compound & space group & functional & energy relative to competing phases [meV/atom] \\
\hline
CsKSn2 & C2/c & DFT-r2SCAN & 16 \\
Na5Tl2Cl7 & Cmmm & r2SCAN+rVV10 & 38 \\